{"formula": "O interstitial in amorphous Ga-Zn-O (Ga:Zn = 1:2)", "case": "peroxide site (stable at charge 0), O(1) coordinated by Zn 1.96 Å, Ga 1.98 Å, O(2) by Ga 1.89 Å, Zn 2.08 Å", "xc": "HSE06 (relaxed in HSE06)", "remark": "a learned potential made the glass; not checked against measurements, and a related check on crystals missed; one site in one model", "effective correlation energy U [eV]": 0.07}
{"formula": "C at an interstitial site near the interface between (0001)-oriented 4H-SiC and its Al2O3 overlayer", "case": "2.8 Å into the amorphous Al2O3 from interface 1, the Si face, (0001), of 4H-SiC against Al2O3, bonded to 1 Al + 2 O at charge +2, bonded to 2 Al + 1 H + 1 O at charge -2", "xc": "r²SCAN", "remark": "one site in one model; its rebonding leaves an atom further out short of a bond; the defect moves or rebonds away from this site; its depth differs with its charge; the same calculation in HSE06 missed its lab check", "effective correlation energy U (charge +1) [eV]": -0.05}
{"formula": "N-doped amorphous In-Zn-O (one N_O, In:Zn = 5:1)", "case": "mean of the values at the individual sites", "xc": "HSE06 (relaxed in HSE06)", "remark": "a learned potential made the glass; not checked against measurements, and a related check on crystals missed", "effective correlation energy U [eV]": -0.14}
{"formula": "missing O atom near the interface of a SiO2 film on GaN(1-100)", "case": "2-coordinated site (all Si) in amorphous SiO2, 4.5 Å away from interface 1", "xc": "HSE06", "remark": "one site in one model; not converged with the cell's size; this method missed its lab check", "effective correlation energy U (charge +1) [eV]": -1.10}
{"formula": "interstitial H near the interfaces of the ZrO2/SiO2 stack on Si(001)", "case": "1.3 Å into the amorphous SiO2 from interface 1, the upper (001) face of Si against SiO2, bonded to 1 O at charge +1, bonded to 1 Si at charge -1", "xc": "HISS", "remark": "one site in one model; its rebonding leaves an atom further out short of a bond; not converged with the cell's size; its depth differs with its charge; the same calculation in HSE06 missed its lab check", "effective correlation energy U (charge 0) [eV]": 0.28}
{"formula": "an O vacancy near the interface of amorphous SiO2 on β-Ga2O3(-201)", "case": "6.1 Å into the β-Ga2O3 from interface 1, at a site bonded to 4 Ga", "xc": "HSE06", "remark": "one site in one model; not converged with the cell's size; this method missed its lab check", "effective correlation energy U (charge +1) [eV]": -1.00}
{"formula": "an O vacancy near the interface of amorphous La2O3 on amorphous SiO2", "case": "5.8 Å into the amorphous La2O3 from interface 2, at a site bonded to 3 La", "xc": "HISS", "remark": "one site in one model; a lower structure may be missing; the same calculation in HSE06 missed its lab check", "effective correlation energy U (charge +1) [eV]": 0.41}
{"formula": "C at an interstitial site near the interface between (1-100)-oriented 4H-SiC and its SiO2 overlayer", "case": "host: amorphous SiO2, depth from interface 2: 5.1 Å, coordination at charge +2: 1 O + 1 Si, at charge -2: 1 O + 2 Si", "xc": "HISS", "remark": "one site in one model; includes a wider rearrangement of the stack; the defect moves or rebonds away from this site; not converged with the cell's size; the same calculation in HSE06 missed its lab check", "effective correlation energy U (charge +1) [eV]": 0.42}
{"formula": "O interstitial (O_i) near the interface, o-Hf0.5Zr0.5O2(100) on a-SiO2", "case": "distance to interface 1 = 4.4 Å, in a-SiO2, CN(Si) = 2 at q = 0, CN(Si) = 2 at q = -2", "xc": "HSE06", "remark": "one site in one model; the defect moves or rebonds away from this site; not converged with the cell's size; its depth differs with its charge; this method missed its lab check", "effective correlation energy U (charge -1) [eV]": 1.55}
{"formula": "Ga-on-As substitution close to the HfO2/GaAs(110) heterointerface", "case": "at 1.1 Å into GaAs off interface 1, the GaAs (110) upper face bordering HfO2, with bonds to 3 Ga and 1 Hf", "xc": "HISS", "remark": "one site in one model; the same calculation in HSE06 missed its lab check", "effective correlation energy U (charge +1) [eV]": 0.05}
{"formula": "O interstitial near the amorphous HfO2/amorphous InGaZnO4 interface", "case": "0.7 Å into amorphous InGaZnO4 from interface 2, bonded to 1 Hf + 1 In + 1 O at charge +1 and to 2 Hf + 1 In at charge -2", "xc": "HSE06", "remark": "one site in one model; this method missed its lab check", "effective correlation energy U (charge 0) [eV]": 1.32}
{"formula": "a Ge vacancy near the interface of SiO2 on Si0.5Ge0.5(001) strained to Si", "case": "4.9 Å into the Si0.5Ge0.5 from interface 2, at a site bonded to 2 Ge + 2 Si", "xc": "TASK", "remark": "one site in one model; a nearby site is lower; a lower state of another sort isn't counted; the defect moves or rebonds away from this site; not converged with the cell's size; the same calculation in HSE06 missed its lab check", "effective correlation energy U (charge -1) [eV]": 0.40, "effective correlation energy U (charge -2) [eV]": 0.82}